Within rigid-ion Morse (force field), MnZn5O6 (space group P3m1) (-1.5% uniaxial strain along [11-20]) is found to have a volume of 12 Å³ per atom.
Ga16Ni7Ti6 (space group Fm-3m) (at p = 1.5 GPa) was studied in PET-OMat-S (machine-learned potential), where its volume equals 14 Å³ per atom.
GeSi3Sn4 (space group R3m) (-0.5% (0001) biaxial strain) was studied in PBE, where its density of states within about 0.2 eV of the Fermi level equals 0.196 states/eV per atom.
Within PBE, delafossite CoO2Pd (-4.5% [1-100] uniaxial strain, lateral dimensions fixed) (remark: doubtful) is found to have a density of states within about 0.2 eV of the Fermi level of 0.175 states/eV per atom.
Within CHGNet 0.3.0 (machine-learned potential), BaClF (space group P4/nmm) (remark: without LO-TO splitting) is found to have a highest zone-center phonon of 249 cm⁻¹.
Within PBEsol, CrKLaO4 (space group I4mm) (remark: doubtful) is found to have a density of states within about 0.4 eV of the Fermi level of 0.457 states/eV per atom and a spin polarisation near the Fermi level of 97.57 %.
RuPtP2F2 (space group P3m1) (at 1.5 GPa) was studied in rev-vdW-DF2, where its calculated band gap equals 1.0 eV.
CaNb2O6Sr (space group Fm-3m) was studied in PBEsol, where its lowest optical phonon at the zone centre (negative if imaginary) equals -153.2 cm⁻¹.
Within MACE-MPA-0 (machine-learned potential), Ba2NbO6Sn (space group Pmm2) (remark: doubtful) is found to have a volume of 15 Å³ per atom.
LaFeGe (space group P-62m) (on the lattice of ScFeGe) was studied in PW91, where its magnetic moment equals 0.4 μB per atom.
AgCl2Li (space group R-3m) was studied in PBE (remark: doubtful), where its hole mass (harmonic mean over directions) equals 2.043 m_e.
FPTa (space group P3m1) was studied in PBE+rVV10L, where its density of states within about 0.2 eV of the Fermi level equals 0.631 states/eV per atom and its mean Fermi velocity equals 3.841 10⁵ m/s.
AlLiP3Ta (space group Ama2) was studied in SCAN (remark: doubtful: the average over energy may be far from the value at the Fermi level itself, and can even change the other way), where its density of states within about 0.4 eV of the Fermi level equals 0.261 states/eV per atom.
Within PBEsol, CrHfN3Ti (space group Imm2) (+1% (001) biaxial strain) is found to have a magnetic moment of 0.3 μB per atom.
MgO2Zn (space group C2/m) (+3% [010] uniaxial strain, lateral dimensions fixed) was studied in r²SCAN, where its energy relative to the unstrained cell equals 8.147 meV/atom and its uniaxial stress, positive in tension equals 8.906 GPa.
A sheet of mercury diiodide (HgI2) was studied in PBE, where its ionization energy equals 6.2 eV.